Calculated properties

V_O + N near the Al2SiO5/GaN(0001) interface, 0.8 Å into the amorphous Al2SiO5 from interface 1, the Ga face, (0001), of GaN against Al2SiO5 | r²SCAN (remark: one site in one model; a metastable level in HSE06; the glass itself may hold the carrier; the same calculation in HSE06 missed its lab check) | transition level above valence band of GaN (+1/0) 0.16 eV
missing O atom near the interface of a HfO2 film on GaN(0001), 3.3 Å into the amorphous HfO2 from interface 1, the Ga face, (0001), of GaN against HfO2, at a site bonded to 4 Hf | r²SCAN (remark: one site in one model; one charge is only metastable; the defect moves or rebonds away from this site; not converged with the cell's size; a lower structure may be missing; the same calculation in HSE06 missed its lab check) | transition level above valence band of GaN (+2/-2) 3.43 eV
vacancy on the Ga site near the interface of SiO2 on both polar surfaces of GaN, 3.3 Å into the GaN from interface 1, the Ga face, (0001), of GaN against SiO2, at a site bonded to 4 N | r²SCAN (remark: one site in one model; one charge is only metastable; a broken-symmetry spin state; the same calculation in HSE06 missed its lab check) | transition level above valence band of GaN (+1/0) -0.02 eV
silicon dangling bond back-bonded to three N atoms with an F atom added, near the interface of Si3N4 on the polar faces of GaN, 1.0 Å into the amorphous Si3N4 from interface 2, the N face, (000-1), of GaN against Si3N4 | HSE06 (remark: one site in one model; the glass itself may hold the carrier; a lower structure may be missing; involves a charge at which the stack's own anions bond to each other; the carrier is trapped on other atoms nearby; this method missed its lab check) | transition level above valence band of GaN (+2/+1) 0.32 eV
N vacancy with added H and F near the interface of Al2O3 on GaN(0001), 1.5 Å into the GaN from interface 1, the Ga face, (0001), of GaN against Al2O3 | HSE06 (remark: one site in one model; one charge is only metastable; includes a wider rearrangement of the stack; an unsure charge correction; this method missed its lab check) | transition level above valence band of GaN (-1/-3) 3.67 eV | transition level above valence band of GaN (-2/-3) 3.60 eV
O on N's site with added H near the interface of pseudomorphic Al0.25Ga0.75N on GaN(0001), 3.4 Å into the Al0.25Ga0.75N from interface 1, the Ga face, (0001), of GaN against Al0.25Ga0.75N | TASK (remark: one site in one model; one charge is only metastable; its depth differs with its charge; the same calculation in HSE06 missed its lab check) | transition level above valence band of GaN (+2/+1) 3.13 eV
an N vacancy near the interface of pseudomorphic Al0.5Ga0.5N on GaN(0001), 0.9 Å into the GaN from interface 2, the N face, (000-1), of GaN against Al0.5Ga0.5N, at a site bonded to 1 Al + 3 Ga | r²SCAN (remark: one site in one model; a metastable level in HSE06; the same calculation in HSE06 missed its lab check) | transition level above valence band of GaN (+3/+2) 0.05 eV